Calculated properties

HSE06 run on Bi3SbTe6, sheet, +3% biaxial strain in its plane finished: theoretical E_gap = 1.01 eV
PBEsol run on AlGaNP [P3m1] (remark: without LO-TO splitting) finished: highest optical phonon frequency at Γ = 673 cm^-1